Computed values

Compound & Symmetry & Theory & Reflectance at 450 nm [%] & Reflectance at 550 nm [%] & Reflectance at 633 nm [%] & Reflectance at 650 nm [%] \\
\hline
ScNiIrSn intermetallic & F-43m, #216 & r2SCAN meta-GGA & 45 & 40 & 43 & 44 \\
scandium rhodium iridium boride ScRh₂IrB & P4/mmm, #123 & r2SCAN meta-GGA & 57 & 54 & 52 & 52 \\
YPd₄ intermetallic & Imma, #74 & r2SCAN meta-GGA & 52 & 53 & 54 & 55 \\
lanthanum gallium silicide La₃GaSi & P2₁/m, #11 & r2SCAN meta-GGA & 55 & 53 & 55 & 56 \\